First-principles data

compound & symmetry & system & functional & remark & result & measured \\
\hline
MoSSe & R3m & two-dimensional (2D) nanosheet, 4 layers & rVV10 & - & hole effective mass (harmonic mean over directions) 0.754 m0 & - \\
Y2Cu3Al2 & C2/m & - & r²SCAN+SOC & - & electronic DOS in a window of about ±0.4 eV centered on the Fermi energy 0.556 states/eV per atom & - \\
Li-Ag-Ga-Al compound Li$_3$AgGa$_2$Al$_3$ & P-62m & - & r²SCAN & - & calculated band gap E$_g$ 0.00 eV & - \\
Mg-La-Sn compound MgLaSn & P6$_3$/mmc & neutral carbon at an interstitial site (C$_{\mathrm{i}}$), 36-atom cell, from the pure elements & r²SCAN+D3(BJ) & - & E$_f$ 1.61 eV & - \\
Mn$_2$TiS$_4$ (manganese titanium sulfide) & C2/m & (010) surface plane, 8.2 Å film & r²SCAN & - & electronic DOS in a window of about ±0.2 eV centered on the Fermi energy 0.449 states/eV per atom; spin polarization P close to the Fermi level 22.38 %; maximum local spin moment 3.901 μB & - \\
Sc-Ta-Al compound ScTaAl$_4$ & F-43m & substitutional hafnium impurity at the scandium site (HfSc), 1 in 4 & r²SCAN & - & electronic DOS in a window of about ±0.4 eV centered on the Fermi energy 0.305 states/eV per atom & - \\
Ge2N2O & Cm & Se substituting for Ge, 1 in 12 & HSE06 & - & calculated largest eigenvalue gap in the neighborhood of the Fermi level 3.398 eV; calculated ε(lowest unoccupied) − ε(highest occupied) 3.398 eV & - \\
Mn-Co compound Mn$_2$Co & I4$_1$/amd & (001) surface plane, 5.2 Å film & r²SCAN & not the ground state; doubtful & vacuum work function 3.75 eV & - \\
ordered Cd$_{0.5}$Zn$_{0.5}$S & Pmm2 & neutral cadmium-site vacancy (VCd) (site 2 of 2), 24-atom cell & TASK & doubtful: the moment doesn't fit the electron count, so bands are partly filled on this k-mesh & net spin magnetic moment per cell 1.669 μB; maximum local spin moment 0.303 μB & - \\
Mn-Rh-Cd-In compound MnRh$_6$Cd$_3$In$_2$ & Cmmm & - & PET-OMat-S (machine-learned potential) & - & heat of formation -0.19 eV per atom & - \\
MgNiP (magnesium nickel phosphide) & P4/nmm & (100) surface plane, 5.6 Å film & MACE-MPA-0 (machine-learned potential) & - & γ$_{surf}$ 0.95 J/m² & - \\
MoSi2 & Pnma & (001) surface, 8.4 Å film & HISS & - & vacuum work function 3.74 eV & MoSi2 (I4/mmm): work function 4.5 eV \\
Ba$_2$InSbO$_6$ & Fm-3m & substitutional tantalum impurity at the antimony site (TaSb), 1 in 4 & HSE06 & - & calculated largest eigenvalue gap in the neighborhood of the Fermi level 3.365 eV; calculated ε(lowest unoccupied) − ε(highest occupied) 3.365 eV & - \\
SnSe$_5$ (tin selenide) & C2/m & - & HSE06+D3 & - & calculated band gap E$_g$ 0.86 eV & - \\
B$_2$NP & P-4m2 & substitutional carbon impurity at the nitrogen site (CN), 1 in 16 & HSE06 & - & calculated largest eigenvalue gap in the neighborhood of the Fermi level 1.838 eV; calculated ε(lowest unoccupied) − ε(highest occupied) 0.000 eV & - \\
Mg-La-Pd-Ga compound MgLaPd$_2$Ga & I-4m2 & substitutional germanium impurity at the gallium site (GeGa), 1 in 5 & r²SCAN+rVV10 & - & electronic DOS in a window of about ±0.4 eV centered on the Fermi energy 0.566 states/eV per atom & - \\
ordered PbS$_{0.125}$Te$_{0.875}$ & P-1 & substitutional antimony impurity at the lead site (SbPb) (site 2 of 4), 1 in 16 & r²SCAN+rVV10 & - & energy of substitution 1.65 eV & - \\
KUF$_6$ (potassium uranium fluoride) & R-3 & (11-20) surface plane, 11.5 Å film & HSE06 & - & electron affinity χ 4.95 eV & - \\
9R-barium ruthenate & R-3m & substitutional calcium impurity at the barium site (CaBa) (site 2 of 2), 1 in 6 & r²SCAN & doubtful: the result may have an error that comes from the set-up or the analysis & average of the 12 shortest interatomic distances from the doping site 2.853 Å & - \\
Ta$_2$Nb$_4$Si$_5$ (tantalum niobium silicide) & C2/c & substitutional tungsten impurity at the tantalum site (WTa), 1 in 8 & PBEsol & - & energy of substitution 0.53 eV & - \\
Ti$_2$WGe$_2$ (titanium tungsten germanide) & P4/mbm & neutral titanium-site vacancy (VTi), 30-atom cell & r²SCAN+SOC & - & electronic DOS in a window of about ±0.4 eV centered on the Fermi energy 0.447 states/eV per atom & - \\
InGa5AsSb5 & P3m1 & - & HSE06 & - & calculated ε(lowest unoccupied) − ε(highest occupied) 0.000 eV & - \\
BeSiSb$_2$(110) surface & I-42d & 8.2 Å film & TASK & - & electron affinity χ 4.51 eV & - \\
HfSn$_4$SSe$_9$ & Cm & - & rev-vdW-DF2 & doubtful: the gap is so narrow that the bands may be inverted & hole effective mass (harmonic mean over directions) 0.338 m0 & - \\
lanthanum diarsenide(001) surface & P2$_1$/c & 10.2 Å film & r²SCAN & - & γ$_{surf}$ 1.00 J/m² & - \\
RbGeF$_2$Cl & P2$_1$/m & substitutional tellurium impurity at the chlorine site (TeCl), 1 in 6 & mBEEF & doubtful: it includes the strain energy of another functional's geometry & energy of substitution 3.08 eV & - \\
SrRhAs (strontium rhodium arsenide) & P6$_3$/mmc & - & TM & - & electronic DOS in a window of about ±0.2 eV centered on the Fermi energy 0.879 states/eV per atom & - \\
NiS6F2 & C2/m & sheet, 1 layer & LDA & not the ground state & maximum local spin moment 1.463 μB & - \\
V-Mo compound V$_4$Mo & - & thin (0001)-oriented layer, about 9 Å thick ({111} on the underlying cubic axes), with Ta for the outermost V & vdW-DF3-opt1 & - & electronic DOS in a window of about ±0.2 eV centered on the Fermi energy 1.544 states/eV per atom & - \\
PrMnGe & P4/nmm & (100) surface, 4.0 Å film & N12 & doubtful: it includes the strain energy of another functional's geometry & γ$_{surf}$ 1.36 J/m² & - \\
CaBi2O4 & Fdd2 & (010) surface, 14.9 Å film & SOGGA & - & calculated minimum direct band gap 2.154 eV & - \\
Sr2ScSbO6 & P21/c & (010) surface, 11.4 Å film & PBEsol & - & γ$_{surf}$ 1.38 J/m² & - \\